DFT results

Crystal & Symmetry & Case & Method & Remark & Result \\
\hline
amorphous InGaZnO$_{4}$ & - & O atom (neighbours Ga at 1.95 Å (which has 4 O), Zn at 2.11 Å (4 O), Zn at 2.17 Å (5 O), In at 2.20 Å (5 O); 2.24 Å from the defect) at an O vacancy (charge +2; the missing O was bonded to 1 In, 1 Ga and 2 Zn; nearest metals Zn at 1.9 Å, Ga at 2.4 Å, Zn at 2.5 Å, In at 2.6 Å and Ga at 3.4 Å) & HSE06 on r2SCAN geometries & such values missed their lab check; a learned potential made the glass; includes a lasting rearrangement of the glass & NQCC C_Q for ¹⁷O -3.03 MHz; asymmetry parameter of the nuclear quadrupole interaction 0.59 \\
Al3Ni & Pnma & randomly placed Al atoms on Ni sites, 6.2 per 100 lattice sites, or 25% of the Ni sites, atoms at rest, averaged over directions & LDA + Kubo-Greenwood on PBEsol geometries & not checked against measurements; many defects may have changed form on relaxing; a cell changed shape, which a film might not allow & ρ$_{res}$ 42.7 micro-ohm cm; ρ$_{res}$/c (c = defect concentration) 6.8 μΩ cm per % of sites \\
bare Ge(100), with buckled dimers (p(2×2)) & - & reaction Hf(NMe2)4 → Hf(NMe2)3* + NMe2* (dissociative adsorption), 1.28 nm² cell & rev-vdW-DF2//r2SCAN+rVV10 & r2SCAN+rVV10 missed its lab check on barriers & forward reaction barrier from the adsorbed state 0.46 eV; ΔE‡ measured from the infinitely separated reactants -1.79 eV; activation energy for the back reaction 0.14 eV \\
aqueous conversion of [Pb(H2O)6]²⁺ (distorted pentagonal pyramidal, singlet) to [Pb(H2O)3]²⁺ (trigonal pyramidal, singlet) & - & balanced by liquid water & LC-ωPBE-D3(BJ)/SMD//B3LYP-D4 with no outer waters & not checked against measurements & Gibbs energy change under standard-state conditions at 25 °C -9.8 kJ mol⁻¹ \\